Simulation summary

| compound | system | method | remark | result |
|---|---|---|---|---|
| SiCH3 on NbSi2(10-12) with Si termination and an C precoverage of 9.8 per nm² | 1.53 nm² cell | rev-vdW-DF2 | this method missed its lab check on clean surfaces; the surface itself rearranges; the layer rearranges into a lower form than its reference; the search may have missed a lower arrangement of the layer; may include a further rebuilding of the surface; the layer is metastable | reaction energy to form it from the gases CH4, SiH4 and H2 0.79 eV; adsorption energy relative to that on the clean surface (positive = destabilized) 1.44 eV |
| Ir(C2H4)2Cp adsorbed on Ir(111) precovered with 5.0 O per nm² | 1.61 nm² cell | optB88-vdW//rev-vdW-DF2 | the same calculation in rev-vdW-DF2 missed its lab check on clean surfaces | formation energy (against Ir(C2H4)2Cp(g)) -1.20 eV; adsorption energy relative to that on the clean surface (positive = destabilized) -0.08 eV |
| SiH3SiH2 on I-precovered Mo(321) (5.4 I/nm²) | 1.11 nm² cell | optB88-vdW//rev-vdW-DF2 | the same calculation in rev-vdW-DF2 missed its lab check on clean surfaces; an adsorbate has partly split; an adsorbed state may be short-lived | ΔEf [SiH4(g)/H2(g) reference] -1.26 eV; adsorption energy relative to that on the clean surface (positive = destabilized) 1.77 eV |
| additional B adatom on Ru(0001) already carrying 23.9 B atoms/nm² | 1.59 nm² cell | r2SCAN+rVV10//rev-vdW-DF2 | the same calculation in rev-vdW-DF2 missed its lab check on clean surfaces; the search may have missed a lower arrangement of the layer | ΔEf [BH3(g)/H2(g) reference] -1.44 eV |
| cyclo[CCHCHCHCH] adsorbed on Si-terminated MnP-type RhSi(011) (axes b < a < c) precovered with 12.6 Si per nm² | 1.58 nm² cell | RPBE//rev-vdW-DF2 | the same calculation in rev-vdW-DF2 missed its lab check on clean surfaces; the surface itself rearranges; the search may have missed a lower arrangement of the layer | ΔEf [CH4(g)/H2(g) reference] 6.65 eV; adsorption energy relative to that on the clean surface (positive = destabilized) -0.41 eV |
| Al(CH3CH(CH2)CH3)(MeCp) adsorbed on Al-terminated D023-ZrAl3(110) | - | optB88-vdW//rev-vdW-DF2 | the same calculation in rev-vdW-DF2 missed its lab check; some starts fell apart, so it may be short-lived | energy of formation from Al(s), CH4(g) and H2(g) 7.33 eV |
| SiH2CH3(ads) on CoSi2(111) (Si-term., 1.8 PF3/nm² preadsorbed) | 1.12 nm² cell | rev-vdW-DF2 | this method missed its lab check on clean surfaces | reaction energy to form it from the gases CH4, SiH4 and H2 -0.61 eV; adsorption energy relative to that on the clean surface (positive = destabilized) 0.03 eV |
| interstitial molecular O2 in amorphous In-Ga-Zn-O with In:Ga:Zn of 2:1:3 | at a site beside a void where it rests at charge 0 as a triplet O2 molecule, with O bonded to Zn at 2.36 Å, Zn at 2.43 Å, and O bonded to Zn at 2.20 Å, Fermi level at the conduction band minimum, against O2 gas | HISS | a learned potential made the glass; not checked against measurements, and a related check on crystals missed; without dispersion; one site in one model | charged-state formation energy (q = -1) 0.89 eV |
| near-interface As vacancy in HfO2/GaAs(110) | 7.1 Å into the GaAs from interface 1, the upper (110) face of GaAs against HfO2, at a site bonded to 4 Ga, Fermi level at the VBM of GaAs, against grey As | DFT-HSE06 | one site in one model; the defect moves or rebonds away from this site; not checked against measurements | ΔHf (q = -2) 5.51 eV; ΔHf (q = -3) 6.22 eV |
| near-interface O vacancy in Al2O3/In0.5Ga0.5As(110) | 1.8 Å into the amorphous Al2O3 from interface 2, the lower (110) face of In0.5Ga0.5As against Al2O3, at a site bonded to 3 Al, Fermi level at the VBM of In0.5Ga0.5As, against O2 molecules | DFT-r2SCAN | one site in one model; not checked against measurements | ΔHf (q = 0) 6.73 eV |
| CH2CH adsorbed on the Al-terminated Ni2Al3(10-11) surface | - | optB88-vdW//rev-vdW-DF2 | the same calculation in rev-vdW-DF2 missed its lab check | ΔEf [CH4(g)/H2(g) reference] 1.45 eV |
| O_i near the SiO2/4H-SiC interface on the polar c-plane faces | 0.6 Å into the amorphous SiO2 from interface 2, the C face, (000-1), of 4H-SiC against SiO2, bonded to 2 Si at charge 0, bonded to 2 Si at charge -2, Fermi level at the VBM of 4H-SiC, against O2 molecules | HISS | one site in one model; includes a wider rearrangement of the stack; its rebonding leaves an atom further out short of a bond; the defect moves or rebonds away from this site; not converged with the cell's size; not checked against measurements | ΔHf (q = -2) 3.84 eV |